With DFT-PBEsol, we obtain for MgZn4S5 (#119) a single-crystal elastic constant C13 of 61.52 GPa, a single-crystal elastic constant C33 of 100.3 GPa, a single-crystal elastic constant C44 of 39.39 GPa, a Hill-averaged Poisson ratio of 0.323, a polycrystalline longitudinal elastic wave velocity v_l of 5.516 km s⁻¹ and an isotropic aggregate V_S of 2.820 km s⁻¹.
With DFT-r2SCAN, we obtain for GaSc4N5 (I4/m) a single-crystal elastic constant C13 of 125.4 GPa, a single-crystal elastic constant C33 of 383.9 GPa, a single-crystal elastic constant C44 of 170.7 GPa, a Hill-averaged Poisson ratio of 0.222, a polycrystalline longitudinal elastic wave velocity v_l of 9.239 km s⁻¹ and an isotropic aggregate V_S of 5.520 km s⁻¹.
Calculations on NaInTe2 (#164) with BEEF-vdW yield a single-crystal elastic constant C13 of 14.73 GPa, a single-crystal elastic constant C33 of 44.45 GPa, a single-crystal elastic constant C44 of 10.05 GPa, a Hill-averaged Poisson ratio of 0.314, a polycrystalline longitudinal elastic wave velocity v_l of 2.933 km s⁻¹ and an isotropic aggregate V_S of 1.529 km s⁻¹.
With DFT-PBEsol, we obtain for BeHgZn2S4 (#160) a single-crystal elastic constant C13 of 50.21 GPa, a single-crystal elastic constant C33 of 158.3 GPa, a single-crystal elastic constant C44 of 27.27 GPa, a Hill-averaged Poisson ratio of 0.322, a polycrystalline longitudinal elastic wave velocity v_l of 4.777 km s⁻¹ and an isotropic aggregate V_S of 2.449 km s⁻¹.
Calculations on Hf2AlN (#166) with DFT-PBEsol yield a single-crystal elastic constant C13 of 100.4 GPa, a single-crystal elastic constant C33 of 258.4 GPa, a single-crystal elastic constant C44 of 89.97 GPa, a Drude ħω_p (rms average over x, y and z) of 4.305 eV, an unscreened plasma energy in the basal plane of 4.326 eV and a c-axis unscreened plasma energy of 4.262 eV.
Calculations on LiInO2 (#122) with DFT-PBEsol yield a single-crystal elastic constant C13 of 66.20 GPa, a single-crystal elastic constant C33 of 116.3 GPa, a single-crystal elastic constant C44 of 44.71 GPa and a Hill-averaged Poisson ratio of 0.360.
Calculations on CaInAsO (#186) with DFT-PBEsol yield a single-crystal elastic constant C13 of 36.55 GPa, a single-crystal elastic constant C33 of 82.01 GPa, a single-crystal elastic constant C44 of 27.07 GPa, a Hill-averaged Poisson ratio of 0.284, a polycrystalline longitudinal elastic wave velocity v_l of 4.523 km s⁻¹ and an isotropic aggregate V_S of 2.484 km s⁻¹.
Calculations on TiMo2Cr (#123) with DFT-PBEsol yield a single-crystal elastic constant C13 of 156.8 GPa, a single-crystal elastic constant C33 of 325.9 GPa, a single-crystal elastic constant C44 of 70.20 GPa, a Hill-averaged Poisson ratio of 0.340, a polycrystalline longitudinal elastic wave velocity v_l of 6.268 km s⁻¹ and an isotropic aggregate V_S of 3.086 km s⁻¹.
With DFT-PBEsol, we obtain for Pb3SnO6 (#148) a single-crystal elastic constant C13 of 56.74 GPa, a single-crystal elastic constant C33 of 157.1 GPa, a single-crystal elastic constant C44 of 51.20 GPa, a Hill-averaged Poisson ratio of 0.294, a polycrystalline longitudinal elastic wave velocity v_l of 4.227 km s⁻¹ and an isotropic aggregate V_S of 2.284 km s⁻¹.
Calculations on LaPdGaZn (#160) with DFT-PBEsol yield a single-crystal elastic constant C13 of 55.32 GPa, a single-crystal elastic constant C33 of 99.38 GPa, a single-crystal elastic constant C44 of 29.47 GPa, a Drude ħω_p (rms average over x, y and z) of 4.671 eV, an unscreened plasma energy in the basal plane of 5.208 eV and a c-axis unscreened plasma energy of 3.347 eV.
With DFT-PBEsol, we obtain for AuAg2Zn (#123) a single-crystal elastic constant C13 of 114.4 GPa, a single-crystal elastic constant C33 of 159.1 GPa, a single-crystal elastic constant C44 of 44.61 GPa, a Hill-averaged Poisson ratio of 0.385, a polycrystalline longitudinal elastic wave velocity v_l of 3.744 km s⁻¹ and an isotropic aggregate V_S of 1.618 km s⁻¹.
With DFT (LDA), we obtain for Zn2SeCl2 (#164) a single-crystal elastic constant C13 of 15.72 GPa, a single-crystal elastic constant C33 of 41.03 GPa, a single-crystal elastic constant C44 of 9.46 GPa and a Hill-averaged Poisson ratio of 0.285.